germanium monovacancy near the interface of SiO₂ with the (001) face of germanium, in Ge, 4.9 Å from interface 1, site coordinated by 4 Ge, EF at the Ge VBM, chemical potential referenced to Ge | HISS (remark: one site in one model; a nearby site is lower; a lower state of another sort isn't counted; not checked against measurements) | formation energy (charge -4): 6.64 eV
elementary step *SiCH₃ → *CH₃ + *Si on the Co/Si-terminated (110) facet of CoSi₂ | optB88-vdW//rev-vdW-DF2 (remark: not checked against measurements) | reaction energy (each species adsorbed separately): 0.50 eV
amorphous In-Zn mixed oxide with a molar In-to-Zn ratio of 1:1, O atom (of a hydroxyl; neighbours Zn at 2.13 Å (which has 4 O), In at 2.24 Å (6 O), In at 2.40 Å (5 O); H at 0.990 Å; 0.99 Å from the defect) at interstitial H (charge +1; as a hydroxyl; nearest metals Zn at 2.2 Å, In at 2.6 Å, In at 2.7 Å, In at 2.7 Å and In at 2.9 Å) | LAK ΔSCF on r2SCAN geometries (remark: a learned potential made the glass; without the cell's charged background, about 0.2 eV higher per unit of positive charge) | core-level O 1s binding-energy shift (relative to its element's mean in the defect-free film): 1.42 eV
F on O's site in amorphous In-Ga-Zn oxide (In:Ga:Zn = 10:1:1), at an O site originally bonded to Zn at 2.03 Å, In at 2.13 Å, In at 2.16 Å, In at 2.37 Å, Fermi level at the conduction band minimum, against ½F2 and ½O2 | HSE06 (relaxed in HSE06) (remark: a learned potential made the glass; not checked against measurements; one site in one model; includes a lasting rearrangement of the glass) | formation energy (charge +1): -1.46 eV